Calculated properties

Q: What does r2SCAN give for BaSn5 (space group P6/mmm)?
A: The r2SCAN square-wire resistivity ρ (w = 8 nm, T = 300 K) is 50.7 uOhm cm.

Q: What does r2SCAN give for IrBe3 (space group #221)?
A: The volume is 9.7 Å3/atom.

Task: estimate the r²SCAN+rVV10 result for ordered Rb0.5Na0.5H (space group #129).
Answer: density ρ 2.28 g/cm3, formation energy with respect to competing phases 17 meV per atom and cohesion energy 1.93 eV per atom

Q: What does r2SCAN give for TbTl9 (space group #10)?
A: The density ρ is 11.26 g/cm3, the formation energy with respect to competing phases is 53 meV per atom and the electronic density of states at the Fermi level N(EF) is 0.49 per eV per atom.

Task: estimate the PBEsol, quasi-harmonic to first order result for Pd3TlH (space group #221).
Answer: average linear thermal expansion coefficient at 300 K (PBEsol) 17.1 10⁻⁶/K, DFT-PBEsol average linear TEC in the range 300–1000 K 18.7 10⁻⁶/K, thermodynamic Gruneisen parameter γth from PBEsol at T = 300 K 2.92 and (∂P/∂T)_V at 300 K from PBEsol 8.17 MPa/K

Q: What does r2SCAN give for pyrostilpnite (Ag3SbS3)?
A: The net magnetic moment μ is 0.00 μ_B/atom.

Q: What does PBE give for CaRuRhP2 (space group #129)?
A: The net magnetic moment μ is 0.00 μ_B/atom.

Q: What does the Bethe-Salpeter equation (on r²SCAN's bands) give for KBiO2 (space group #15) (gap: HSE06)?
A: The BSE-calculated electron–hole binding energy of the lowest-lying spin-singlet exciton is 0.392 eV, the energy spacing from the lowest singlet exciton (S1) to the first nondark one is 354 meV and the exciton singlet–triplet splitting is 112.3 meV.

Task: estimate the r2SCAN result for Ca2Nb2O7 (space group #9).
Answer: density ρ 4.41 g/cm3, formation energy with respect to competing phases 38 meV per atom and cohesion energy 6.52 eV per atom
Experimentally, Ca2Nb2O7 (phase not stated) has a density of 4.496 g/cm³ (from XRD lattice parameters).

Q: What does HSE06 give for SrSn2As2 (space group #166)?
A: The computed E_gap is 0.05 eV.

Task: estimate the r²SCAN, of the electrons alone, at long wavelengths result for Na2TiO3 (space group #15).
Answer: refraction index 1.767 and Δn 0.245

Task: estimate the r²SCAN+rVV10 result for Lu4Nb3VO16 (space group #1).
Answer: largest Brillouin scattering figure of merit n⁷p²/ρv 157.1 10⁻⁹ m² s/kg, pressure coefficient of the mean refractive index 3.75 10⁻³ per GPa, maximum stress-optic coefficient 23.6 per TPa and maximum acousto-optical figure of merit n⁶p²/(ρv³) for longitudinal sound waves 3.47 10⁻¹⁵ s³/kg

Task: estimate the Boltzmann equation in PET-OMAD (on a structure that the potential relaxed and DFT didn't) result for ZrO2 (space group P42/mnm) (temperature: 300).
Answer: average lattice thermal conductivity at 300 K from the Boltzmann transport equation with a machine-learned potential 14.40 W/(m K), lattice contribution to the thermal conductivity at 300 K, maximum over all directions (Boltzmann transport, machine-learnt potential) 17.90 W/(m K), lattice thermal conductivity along the least conductive direction at 300 K (BTE, machine-learned potential) 12.7 W/(m K), ratio of largest to smallest principal lattice thermal conductivity at 300 K from the phonon Boltzmann equation with a machine-learnt potential 1.41, isotopically pure mean κL at 300 K (MLIP, BTE) 14.60 W/(m K) and mean ratio of phonon linewidth to phonon frequency at 300 K from the Boltzmann equation with MLIP force constants 2.5 %
In the lab, ZrO2 (phase not stated) shows a thermal conductivity of 1.97 W/(m K) (crucible material).

Q: What does BEEF-vdW against the same mixture give for ordered Cs0.5K0.5MgF3 (space group #225) (compare: mixture)?
A: The BEEF-vdW decomposition energy ΔEd (compound minus competing-phase mixture) is 49 meV per atom.

Q: What does r²SCAN, from the Fermi surface give for SrLaNb2O6 (space group #225)?
A: The direction-averaged plasma frequency is 4.03 eV.

Q: What does r2SCAN give for PbB2O4 (space group #60)?
A: The volume is 12.5 Å3/atom.

Q: What does HSE06 give for Cs2ZnCl4 (space group Pnma)?
A: The computed E_gap is 6.17 eV.

Q: What does HSE06 give for K2P2O5 (space group #2)?
A: The computed lowest direct bandgap is 7.12 eV.

Q: What does HSE06 give for NaInO2 (space group #166)?
A: The computed E_gap is 3.65 eV.
As measured, it has a band gap of 3.9 eV (powder).

Q: What does r²SCAN+rVV10 give for TaWO5I (space group #8)?
A: The density ρ is 7.34 g/cm3, the formation energy with respect to competing phases is 97 meV per atom and the cohesion energy is 6.33 eV per atom.

Task: estimate the r2SCAN result for RbIBr2 (space group #62).
Answer: electronic dielectric constant 3.91

Q: What does r2SCAN give for Y2MgPt (space group #225)?
A: The volume is 23.2 Å3/atom.

Q: What does HSE06+D3 give for PbLaTe2I (space group #25)?
A: The volume is 35.6 Å3/atom.

Task: estimate the r2SCAN result for Cs3BiBr6 (space group #84).
Answer: net magnetic moment μ 0.00 μ_B/atom

Q: What does r2SCAN give for tychite (Na6Mg2(CO3)4(SO4))?
A: The net magnetic moment μ is 0.00 μ_B/atom.

Task: estimate the r2SCAN result for Rb2LiGaF6 (space group #166).
Answer: computed E_gap 7.47 eV

Task: estimate the r²SCAN+rVV10 result for Rh3Pt4Cu2 (space group #12).
Answer: maximum local magnetic moment 0.28 μB, magnetisation μ0M 0.09 T and magnitude of the spin polarization at the Fermi level 4 %

Q: What does r2SCAN give for SrIrAs (space group P213)?
A: The electrical resistivity at 300 K is 42.1 uOhm cm.

Q: What does r²SCAN+rVV10, from the Fermi surface give for Lu2Ir2Ge (space group #71)?
A: The direction-averaged plasma frequency is 4.59 eV.

Task: estimate the anisotropic Eliashberg theory in PBEsol result for In3Bi2 (space group #164).
Answer: superconducting critical temperature Tc (anisotropic Migdal–Eliashberg) 1.9 K

Task: estimate the r2SCAN result for Zr2TiAlH (space group #123).
Answer: volume 15.9 Å3/atom

Q: What does r2SCAN give for CrNiB3 (space group #63)?
A: The formation energy is -0.31 eV per atom.